Calculated properties

[r²SCAN] (11-20)-oriented BiSnPt2 surface [No. 187], d_slab = 4.2 Å: surface formation energy = 0.58 J/m2
[TASK] (101)-oriented Pd2La2O5 surface [No. 84], d_slab = 8.5 Å: calculated Eg = 1.12 eV
[r²SCAN] ordered BaMgAgAl0.5Ga0.5 [No. 6]: cell volume per atom = 29.0 Å³/atom
[r²SCAN] Ag3AsS4 [No. 31], Nb_Ag defect (site 2 of 2), 1 of 12 replaced: substitution energy = -1.81 eV
[PET-OMat-S (machine-learned potential)] Ta2W3Si10 [C2/m]: incompressibility = 200 GPa
[PBEsol] CeAu4Zn2 [I4/mmm], (100) surface, 3.5 Å film: E_vac − EF = 4.81 eV
[LDA] Sn2Ca, (10-10) thin film, ~12 Å thick, outermost Sn replaced by Ga (remark: doubtful): N(E) within ~0.2 eV of EF = 0.392 states/eV per atom
[PBEsol] (001)-oriented Co2Ir3Ru2 surface [No. 12], d_slab = 15.6 Å: net magnetic moment μ = 0.41 Bohr magnetons per atom
[HISS] (10-10)-oriented Mn2Ge surface [No. 194], d_slab = 7.1 Å: net magnetic moment μ = 2.59 Bohr magnetons per atom
[optB88-vdW] Rh4NiFeS8 [No. 216]: alloy formation enthalpy from the Fd-3m parent compounds FeRh2S4 and NiRh2S4 = -5.125 meV per atom
[PBEsol+SOC] MnCa2Br6 [No. 162]: maximum local spin moment = 4.411 Bohr magnetons, maximum absolute site-resolved orbital moment m_orb = 0.010 Bohr magnetons
[HSE06] CuY2Se [No. 63] (remark: doubtful: it includes the strain energy of another functional's geometry): formation enthalpy = -1.14 eV per atom